Calculations on C20H14O2S2 (C2/c, no. 15) with r2SCAN+rVV10 shifted to the HSE06 gap yield a n(0) of 1.97, an optical dielectric constant of 3.90, a real refractive index (589 nm) of 2.13, a static electronic birefringence of 0.538, an optical birefringence at 589 nm of 0.764 and an Abbe number V_d of 5.7.
Calculations on calcium scandium germanate (Ca3Sc2Ge3O12) (Ia-3d, no. 230) with r2SCAN shifted to the HSE06 gap yield a n(0) of 1.82, an optical dielectric constant of 3.32, a real refractive index (589 nm) of 1.85, an Abbe number V_d of 49, an energy at which direct absorption first reaches 1 per micrometre of 5.69 eV and a calculated blueshift of the absorption onset from the bandgap of 0.19 eV.
Calculations on PbPdF5 (C2/c, no. 15) with r2SCAN shifted to the HSE06 gap yield a n(0) of 2.03, an optical dielectric constant of 4.10, a real refractive index (589 nm) of 2.22, a static electronic birefringence of 0.537, an optical birefringence at 589 nm of 0.919 and an energy at which direct absorption first reaches 1 per micrometre of 3.09 eV.
With r2SCAN shifted to the HSE06 gap, we obtain for Pb2HfTiO6 (I4mm, no. 107) a n(0) of 2.38, an optical dielectric constant of 5.67, a real refractive index (589 nm) of 2.47, a static electronic birefringence of 0.008, an optical birefringence at 589 nm of 0.011 and an Abbe number V_d of 21.
Calculations on Si2(CN2)N2 (Aea2, no. 41) with r2SCAN shifted to the HSE06 gap yield a n(0) of 1.83, an optical dielectric constant of 3.33, a real refractive index (589 nm) of 1.86, a static electronic birefringence of 0.442, an optical birefringence at 589 nm of 0.484 and an Abbe number V_d of 35.
With r2SCAN+rVV10 shifted to the HSE06 gap, we obtain for SiS2 (P21/c) a n(0) of 2.17, an optical dielectric constant of 4.73, a real refractive index (589 nm) of 2.24, a static electronic birefringence of 0.128, an optical birefringence at 589 nm of 0.147 and an Abbe number V_d of 24.
With r2SCAN+rVV10 shifted to the HSE06 gap, we obtain for C4H10Cl2N6O4Zn (P21/c) a n(0) of 1.68, an optical dielectric constant of 2.81, a real refractive index (589 nm) of 1.70, a static electronic birefringence of 0.234, an optical birefringence at 589 nm of 0.246 and an Abbe number V_d of 45.
With r2SCAN+rVV10 shifted to the HSE06 gap, we obtain for Rb3GePSe7 (P-1) a n(0) of 2.25, an optical dielectric constant of 5.08, a real refractive index (589 nm) of 2.44, a static electronic birefringence of 0.233, an optical birefringence at 589 nm of 0.321 and an energy at which direct absorption first reaches 1 per micrometre of 2.61 eV.
With r2SCAN+U shifted to the HSE06 gap, we obtain for LiCeSnCl6 (P-31c, no. 163) a n(0) of 1.79, an optical dielectric constant of 3.21, a real refractive index (589 nm) of 1.82, a static electronic birefringence of 0.015, an optical birefringence at 589 nm of 0.015 and an Abbe number V_d of 36.
Calculations on TlCaSeI (R3m, no. 160) with r2SCAN+rVV10 shifted to the HSE06 gap yield a n(0) of 2.35, an optical dielectric constant of 5.53, a real refractive index (589 nm) of 2.51, a static electronic birefringence of 0.072, an optical birefringence at 589 nm of 0.089 and an Abbe number V_d of 11.
Calculations on C15H8Br2N2 (P-1) with r2SCAN+rVV10 shifted to the HSE06 gap yield a n(0) of 1.87, an optical dielectric constant of 3.48, a real refractive index (589 nm) of 1.93, a static electronic birefringence of 0.290, an optical birefringence at 589 nm of 0.350 and an Abbe number V_d of 16.
With r2SCAN+U shifted to the HSE06 gap, we obtain for CaNi(SO4)2 (C2/m, no. 12) a n(0) of 1.65, an optical dielectric constant of 2.72, a real refractive index (589 nm) of 1.66, a static electronic birefringence of 0.028, an optical birefringence at 589 nm of 0.029 and an Abbe number V_d of 70.